Simulation summary

* Sc2IrAg (#225), (110) surface plane, t_film = 9.3 Å: HSE12s+SOC calculated band gap 0.0 eV
* Magnéli phase Ti5O9, calcium incorporated on the titanium sublattice (Ca_Ti) (site 5 of 6), on 1 of 10 sublattice sites: r²SCAN lattice constant a 5.638 Å, lattice constant b 7.113 Å, lattice constant c 8.610 Å, mean distance from the doped site to its 6 nearest neighbours 2.248 Å, change in volume per atom 3.526 %
* RuCoAl2 (#25), neutral ruthenium-on-cobalt antisite defect (Ru_Co) (next to 8 Al, 4 Co and 2 Ru), 24 atoms per supercell: HISS density of states within about 0.4 eV of the Fermi level 0.288 states/eV per atom
* Ta2TiPt2Se10 (P1), neutral Pt vacancy (site 1 of 2), 30-atom cell: r2SCAN+D3(BJ) density of states within about 0.4 eV of the Fermi level 0.286 states/eV per atom
* Sc2Pd2Ga (#71), (100) surface plane, t_film = 4.3 Å: SevenNet-0 (machine-learned potential) surface energy 1.3 J/m²
* Sc3ZrPd12 (#123), tantalum incorporated on the scandium sublattice (Ta_Sc) (site 2 of 2), on 1 of 6 sublattice sites: BEEF-vdW (remark: doubtful: it includes the strain energy of another functional's geometry) substitution energy 1.2 eV
* wolframite-type gallium tantalate (#13), (010) surface plane, t_film = 16.7 Å: HSE calculated smallest direct gap 4.964 eV
* Hf2CN (#160), silicon incorporated on the carbon sublattice (Si_C), on 1 of 7 sublattice sites: GGA-PBEsol substitution energy 2.0 eV
* Pt5Pd2Zn (Pbam), Fe substituting for Pd, 1 in 8: HSE (remark: doubtful) substitution energy -1.5 eV
* KMnCl3 (P4/mbm), (100) surface, 10.3 Å film: TPSS (remark: not the ground state) electron affinity 4.0 eV
* MoNi9Ga2 (#123), neutral vacancy on the gallium sublattice (V_Ga), 48 atoms per supercell: r²SCAN mean outward shift of the defect site's first shell of neighbours -0.037 Å, largest shift of a host atom 0.050 Å
* Pb6Se5Te (#12), neutral selenium-on-lead antisite defect (Se_Pb) (site 1 of 2), 36 atoms per supercell: GGA-PBEsol calculated gap between filled and empty levels 0.000 eV
* In3BAs2Sb2 (#8), (010) surface plane, t_film = 6.3 Å: r²SCAN calculated band gap 0.4 eV
* ScZr4Se8 (#166), neutral vacancy on the selenium sublattice (V_Se) (4-fold site), 26-atom cell, chemical potentials of the pure elements: r2SCAN+D3(BJ) formation energy 4.2 eV
* ZrRuCo4 (#216): GGA-PBEsol magnetic moment 1.1 μB per atom
* Zr6RuTe2 (#157), sulfur incorporated on the tellurium sublattice (S_Te), on 1 of 6 sublattice sites: GGA-PBEsol substitution energy -0.7 eV
* ScZrRuFe (#216), (110) surface plane, t_film = 6.7 Å: HSE calculated band gap 0.0 eV
* ZrCuGa (P-6m2): MACE-MPA-0 (machine-learned potential) (remark: without LO-TO splitting) highest zone-center phonon 218 cm⁻¹
* BaNiO3 (barium nickelate) (#186), zinc incorporated on the nickel sublattice (Zn_Ni), on 1 of 6 sublattice sites: GGA-PBEsol lattice constant a 5.585 Å, lattice constant c 4.837 Å, mean distance from the doped site to its 6 nearest neighbours 2.027 Å, change in volume per atom 0.867 %
* Pd12CuSn3 (P4/mmm), neutral Cu-on-Pd antisite (site 2 of 5), 32-atom cell, from the pure elements: r²SCAN formation energy 0.4 eV
* Ta5Nb3Ru (Imm2): PET-OMat-S (machine-learned potential) shear modulus (Hill average) 48.36 GPa, Young's modulus (Hill average) 134.1 GPa, highest zone-centre vibration of the computed cell 206.6 cm⁻¹, energy of mixing from Ta8Ru and Nb8Ru in the I4/mmm structure 1.351 meV/atom, Poisson's ratio (Hill average) 0.387, longitudinal speed of sound in a polycrystal 4.421 km/s
* Cu2CdGeSe4 (copper cadmium germanium selenide) (#7), lithium incorporated on the cadmium sublattice (Li_Cd), on 1 of 4 sublattice sites: GGA-PBEsol substitution energy -0.9 eV
* W4Mo2C3 (Cm), (010) surface, 18.0 Å film: HSE density of states within about 0.2 eV of the Fermi level 0.469 states/eV per atom
* Bi3AsSe2 (#15), neutral vacancy on the selenium sublattice (V_Se) (site 2 of 2), 36-atom cell, chemical potentials of the pure elements: GGA-PBEsol (remark: doubtful) formation energy 0.6 eV
* Ta5W4Cu (P4/mmm), (110) surface, 4.5 Å film: r²SCAN density of states within about 0.2 eV of the Fermi level 1.084 states/eV per atom
* Pd5PtAl2 (#139): GGA-PBEsol calculated band gap 0.0 eV
* A15 Mo3Pt (Pm-3n): GGA-PBEsol bulk modulus 292 GPa
* SnGe13 (#1), gallium incorporated on the germanium sublattice (Ga_Ge) (site 12 of 13), on 1 of 26 sublattice sites: PET-OMAD-S (machine-learned potential) substitution energy -0.1 eV
* MgHg2SSe2 (Cmc21), (100) surface, 12.7 Å film: r²SCAN surface energy 0.2 J/m²
* β-magnesium orthosilicate, platinum incorporated on the silicon sublattice (Pt_Si), on 1 of 8 sublattice sites: DFT-LDA net spin moment of the cell 2 μB, largest spin moment on one atom 0.956 μB
* wolframite-type indium tantalate, (001) surface plane, t_film = 5.2 Å: TPSS (remark: doubtful: it includes the strain energy of another functional's geometry) surface energy 1.2 J/m²
* LaZrTe3 (#12), (001) surface plane, t_film = 9.4 Å: HSE12s work function 4.6 eV